formula & symmetry & system & functional & V/N [Å³ per atom] \\
\hline
Ge$_{2}$STe & #8 & ε_[100] = +2.4%, uniaxial & DFT-PBEsol & 23.0 \\
Nb2WMoTe8 & Pmm2 & - & rev-vdW-DF2 & 25.8 \\